Simulation summary

With r²SCAN, we obtain for Sc5AlN6 (Cmmm) an enthalpy of formation of -1.99 eV/atom.